{"compound": "PbBrI", "space_group": "R-3m", "system": "+2% biaxial strain in the (0001) plane", "method": "HSE06+D3", "lattice constant a [Å]": 4.630, "lattice constant c [Å]": 40.02, "density [g/cm³]": 5.552, "mean distance to the nearest neighbour [Å]": 3.161, "shortest distance from I to its first shell of neighbours [Å]": 3.243, "longest distance from I to its first shell of neighbours [Å]": 3.243}
{"compound": "triclinic CaMgTl₂BrCl₅", "space_group": "#1", "system": "at 2 GPa", "method": "PBEsol", "lattice constant a [Å]": 6.887, "lattice constant b [Å]": 6.887, "lattice constant c [Å]": 7.208, "density [g/cm³]": 4.812, "mean distance to the nearest neighbour [Å]": 2.626, "shortest distance from Ca to its first shell of neighbours [Å]": 2.627}
{"compound": "tetragonal Ca₂YZn₃", "space_group": "#123", "method": "r2SCAN", "lattice constant a [Å]": 3.609, "lattice constant c [Å]": 10.93, "density [g/cm³]": 4.259, "mean distance to the nearest neighbour [Å]": 3.108}
{"compound": "trigonal FrRbAg₂Te₂", "space_group": "#164", "method": "HSE06", "lattice constant a [Å]": 4.849, "lattice constant c [Å]": 11.00, "density [g/cm³]": 5.781, "mean distance to the nearest neighbour [Å]": 3.174, "shortest distance from Rb to its first shell of neighbours [Å]": 3.817, "longest distance from Rb to its first shell of neighbours [Å]": 3.822}
{"compound": "monoclinic Sc₂InAlN₄", "space_group": "#10", "system": "+1.2% axial strain in the [100] direction", "method": "r2SCAN", "lattice constant a [Å]": 5.447, "lattice constant b [Å]": 3.157, "lattice constant c [Å]": 5.495, "density [g/cm³]": 5.383, "mean distance to the nearest neighbour [Å]": 2.197, "shortest distance from In to its first shell of neighbours [Å]": 2.256}
{"compound": "Cs2HgF5", "space_group": "P4/mmm", "method": "r2SCAN", "lattice constant a [Å]": 6.370, "lattice constant c [Å]": 4.600, "density [g/cm³]": 4.995, "mean distance to the nearest neighbour [Å]": 2.398}
{"compound": "trigonal Nb₂C", "space_group": "#164", "system": "-3.6% axial strain in the [0001] direction", "method": "r2SCAN", "lattice constant a [Å]": 3.159, "lattice constant c [Å]": 4.803, "density [g/cm³]": 7.912, "mean distance to the nearest neighbour [Å]": 2.190, "shortest distance from C to its first shell of neighbours [Å]": 2.190, "longest distance from C to its first shell of neighbours [Å]": 2.190, "measured": "unstrained Nb2C (Mo2C type, P-3m1): density = 7.85 g/cm³ (x-ray); unstrained Nb2C (Mo2C type, pseudohexagonal, P-3m1): a = 3.128, c = 4.974 Å"}
{"compound": "cubic Ba₂ZrPdO₆", "space_group": "#225", "method": "r2SCAN", "lattice constant a [Å]": 8.195, "density [g/cm³]": 6.859, "mean distance to the nearest neighbour [Å]": 2.198}
{"compound": "cubic Ba₂TiNbO₆", "space_group": "#225", "system": "at 4 GPa", "method": "r2SCAN", "lattice constant a [Å]": 8.040, "density [g/cm³]": 6.535, "mean distance to the nearest neighbour [Å]": 2.172, "shortest distance from Ti to its first shell of neighbours [Å]": 2.002, "longest distance from Ti to its first shell of neighbours [Å]": 2.002, "change in volume [%]": -2.097}
{"compound": "rhombohedral ordered Ga₀.₅Al₀.₅Sb", "space_group": "#160", "method": "HSE06", "lattice constant a [Å]": 4.352, "lattice constant c [Å]": 42.65, "density [g/cm³]": 4.846, "mean distance to the nearest neighbour [Å]": 2.663}
{"compound": "Mg5S3Se2", "space_group": "Cm", "system": "+1.2% biaxial strain in the (001) plane", "method": "r2SCAN", "lattice constant a [Å]": 13.72, "lattice constant b [Å]": 4.133, "lattice constant c [Å]": 9.982, "density [g/cm³]": 2.569, "mean distance to the nearest neighbour [Å]": 2.483, "shortest distance from Mg to its first shell of neighbours [Å]": 2.460}
{"compound": "Mg2Zn3S4Te", "space_group": "R3m", "system": "+1.5% biaxial strain in the (0001) plane", "method": "HSE06", "lattice constant a [Å]": 4.050, "lattice constant c [Å]": 49.25, "density [g/cm³]": 3.565, "mean distance to the nearest neighbour [Å]": 2.412, "shortest distance from Te to its first shell of neighbours [Å]": 2.674, "longest distance from Te to its first shell of neighbours [Å]": 2.775}
{"compound": "ZrRhAuZn", "space_group": "I-4m2", "method": "r2SCAN", "lattice constant a [Å]": 4.075, "lattice constant c [Å]": 7.859, "density [g/cm³]": 11.62, "mean distance to the nearest neighbour [Å]": 2.830}
{"compound": "Cs2RbAsF6", "space_group": "Fm-3m", "method": "HSE06", "lattice constant a [Å]": 9.509, "density [g/cm³]": 4.173, "mean distance to the nearest neighbour [Å]": 2.384, "shortest distance from Cs to its first shell of neighbours [Å]": 3.377, "longest distance from Cs to its first shell of neighbours [Å]": 3.377}
{"compound": "monoclinic Li₃TaO₄", "space_group": "#12", "system": "under biaxial strain of -1% in the (001) plane", "method": "PBEsol", "lattice constant a [Å]": 9.702, "lattice constant b [Å]": 3.004, "lattice constant c [Å]": 5.127, "density [g/cm³]": 6.034, "mean distance to the nearest neighbour [Å]": 1.990, "shortest distance from Ta to its first shell of neighbours [Å]": 1.945}
{"compound": "tetragonal Be₂SnGeAs₄", "space_group": "#82", "method": "HSE06", "lattice constant a [Å]": 5.500, "lattice constant c [Å]": 11.06, "density [g/cm³]": 5.052, "mean distance to the nearest neighbour [Å]": 2.324, "shortest distance from Sn to its first shell of neighbours [Å]": 2.589, "longest distance from Sn to its first shell of neighbours [Å]": 2.589}
{"compound": "TeO2", "space_group": "C2", "method": "PBEsol", "lattice constant a [Å]": 7.057, "lattice constant b [Å]": 4.737, "lattice constant c [Å]": 5.364, "density [g/cm³]": 5.935, "mean distance to the nearest neighbour [Å]": 1.932, "β of the conventional cell [°]": 94.93, "measured": "TeO2 (paratellurite, P41212): density = 5.9 g/cm³ (single crystal, 293 K)"}
{"compound": "orthorhombic Cu₂PbTe₃", "space_group": "#44", "method": "r2SCAN", "lattice constant a [Å]": 4.358, "lattice constant b [Å]": 13.28, "lattice constant c [Å]": 6.177, "density [g/cm³]": 6.663, "mean distance to the nearest neighbour [Å]": 2.628}
{"compound": "hexagonal MoP", "space_group": "#187", "system": "+0.8% axial strain in the [11̄00] direction", "method": "r2SCAN", "lattice constant a [Å]": 3.254, "lattice constant c [Å]": 3.174, "density [g/cm³]": 7.278, "mean distance to the nearest neighbour [Å]": 2.454, "shortest distance from P to its first shell of neighbours [Å]": 2.454, "longest distance from P to its first shell of neighbours [Å]": 2.459, "measured": "unstrained MoP (hexagonal, P-6m2): a = 3.222, c = 3.191 Å, density = 7.34 g/cm³ (298 K)"}
{"compound": "orthorhombic MnFeNi₄", "space_group": "#47", "method": "r2SCAN", "lattice constant a [Å]": 2.599, "lattice constant b [Å]": 3.348, "lattice constant c [Å]": 7.777, "density [g/cm³]": 8.480, "mean distance to the nearest neighbour [Å]": 2.477, "mean distance from Fe to its 12 nearest neighbours [Å]": 2.501}
{"compound": "Na2GeMoN4", "space_group": "I-4", "method": "r2SCAN", "lattice constant a [Å]": 5.234, "lattice constant c [Å]": 8.257, "density [g/cm³]": 3.973, "mean distance to the nearest neighbour [Å]": 2.000, "shortest distance from Ge to its first shell of neighbours [Å]": 1.843, "longest distance from Ge to its first shell of neighbours [Å]": 1.843}
{"compound": "tetragonal ordered AlP₀.₅Sb₀.₅", "space_group": "#115", "system": "under biaxial strain of +2% in the (110) plane", "method": "r2SCAN", "lattice constant a [Å]": 4.114, "lattice constant c [Å]": 5.955, "density [g/cm³]": 3.409, "mean distance to the nearest neighbour [Å]": 2.495, "shortest distance from P to its first shell of neighbours [Å]": 2.447, "longest distance from P to its first shell of neighbours [Å]": 2.447}
{"compound": "tetragonal Ga₂Te₅", "space_group": "#87", "system": "-1.2% axial strain in the [001] direction", "method": "r2SCAN", "lattice constant a [Å]": 8.176, "lattice constant c [Å]": 6.836, "density [g/cm³]": 5.651, "mean distance to the nearest neighbour [Å]": 2.702, "shortest distance from Te to its first shell of neighbours [Å]": 2.646, "longest distance from Te to its first shell of neighbours [Å]": 3.042, "measured": "unstrained Ga2Te5 (tetragonal, I4/m): a = 7.913, c = 6.848 Å, density = 5.85 g/cm³ (single crystal, directly measured density)"}
{"compound": "orthorhombic BaSeBr", "space_group": "#71", "system": "-4.5% axial strain in the [010] direction", "method": "r2SCAN", "lattice constant a [Å]": 4.676, "lattice constant b [Å]": 5.908, "lattice constant c [Å]": 15.80, "density [g/cm³]": 4.508, "mean distance to the nearest neighbour [Å]": 2.969, "shortest distance from Se to its first shell of neighbours [Å]": 2.405}